Calculated properties

Task: estimate the HSEsol result for a (001) slab of CuGaOS (P2_1/c, #14) (d_slab = 14.7 Å).
Answer: computed smallest direct gap 1.835 eV

Q: What does rVV10 give for a Br substitutional on S in AsS (C2/m, #12) (1 out of 24)?
A: The lattice constant a is 13.00 Å, the lattice constant b is 3.507 Å, the lattice constant c is 4.366 Å, the mean distance from the doped site to its 2 nearest neighbours is 2.711 Å and the change in volume per atom is 1.377 %.

Q: What does DFT-PBEsol give for La2PdZn (P21/m)?
A: The density of states within about 0.4 eV of the Fermi level is 0.985 states/eV per atom.

Task: estimate the DFT-r2SCAN result for a (10-10) slab of BaLa2Se3 (P-3m1, #164) (d_slab = 3.8 Å).
Answer: density of states within about 0.2 eV of the Fermi level 0.918 states/eV per atom

Q: What does r²SCAN+SOC give for a Cu substitutional on Ag (4-fold site) in Ba2PdAg3Sb4 (P-4m2, #115) (1 out of 12) (remark: doubtful: it includes the strain energy of another functional's geometry)?
A: The substitution energy is 0.04 eV.

Task: estimate the optB86b-vdW result for the (100) surface of YGe (Pnma) (11.8 Å film) (remark: doubtful: it includes the strain energy of another functional's geometry).
Answer: surface energy 1.74 J/m2

Task: estimate the PET-OMAD-S+D3(BJ) (machine-learned potential) result for a (11-20) slab of In3Ga2P2Sb3 (R3m, #160) (d_slab = 8.6 Å).
Answer: surface energy 0.65 J/m2

Task: estimate the rMS-RPBEl result for a Hf substitutional on vanadium (13-fold site) in V2P (Pnma, #62) (1 out of 16).
Answer: density of states within about 0.4 eV of the Fermi level 0.721 states/eV per atom

Q: What does r²SCAN+D3(BJ)-ATM give for a (11-20) slab of Sc2AsS (R-3m, #166) (d_slab = 3.7 Å)?
A: The density of states within about 0.2 eV of the Fermi level is 0.646 states/eV per atom.

Task: estimate the DSH result for Se substituting for S in BaMgS2O8 (R-3) (1 in 8).
Answer: computed widest gap near the Fermi level 9.819 eV and computed gap between filled and empty levels 9.819 eV

Task: estimate the DFT (LDA) result for a 2D sheet of InGa5Se5S (Cm, #8) (layer number N = 1) (remark: doubtful).
Answer: ionization energy 5.83 eV

Task: estimate the DFT-PBEsol result for a (001)-oriented film of CaIn2Ir4Ge4 (with a thickness of about 13 Å, orientation given in the ordered crystal's own axes).
Answer: work function 4.93 eV